r2SCAN+rVV10 gives HgSnI$_2$ (mercury tin iodide) [R3m] an electron mass (in the ab plane) of 0.26 m_e and an electron mass (along c) of 0.55 m_e. DFT-r2SCAN gives intermetallic TiCo$_4$Pt [F$\bar{4}$3m] a colour CIELAB (L*) of 81, a colour CIELAB (a*) of 0.00, a colour CIELAB (b*) of 4 and a colour CIELAB (C*) of 4. r2SCAN+rVV10 predicts that C11H14N2O2 [C2/c] has a gap slope with pressure of -17.0 meV/GPa, a calculated gap slope with log volume of 0.26 eV, a calculated least direct gap slope with log volume of 0.11 eV and a hydrostatic bulk modulus of 15.5 GPa. r2SCAN+rVV10 gives CsScUSe$_5$ (cesium scandium uranium selenide) [Cmcm] a field gradient Vzz (Cs) of 5.32 ×10²¹ V/m², a field gradient's asymmetry (Cs) of 0.09, a quadrupole coupling size (Cs) of 0.442 MHz, a highest NQR line (Cs) of 0.095 MHz, a field gradient Vzz (Sc) of 1.89 ×10²¹ V/m² and a field gradient's asymmetry (Sc) of 0.44. DFT-r2SCAN predicts that Mg$_2$Hg$_2$SF$_6$ [Fd$\bar{3}$m] has a mean Bader basin volume (Mg) of 4.6 Å³, a mean Bader basin volume (Hg) of 19.1 Å³, a mean Bader basin volume (S) of 19.2 Å³ and a mean Bader basin volume (F) of 14.5 Å³. DFT-r2SCAN predicts that Ca$_3$PdP$_2$ (calcium palladium phosphide) [Pnma] has a mean Bader basin volume (Ca) of 14.6 Å³, a mean Bader basin volume (Pd) of 23.9 Å³ and a mean Bader basin volume (P) of 34.1 Å³. DFT-r2SCAN gives FeIrGa [P-62m] a sizes of spin moments (with spin-orbit coupling, Fe) of 3.21 μB and a net spin moment (with spin-orbit coupling) of 3.42 μB per formula unit. r2SCAN with spin–orbit coupling gives (NH$_4$)$_2$Pd(C$_2$O$_4$)$_2$·2H$_2$O [P2$_1$/c] a valence spin splitting of 0.00 meV, a valence spin splitting coefficient α of 0.00 eV Å, a conduction spin splitting of 0.00 meV and a conduction spin splitting coefficient α of 0.00 eV Å.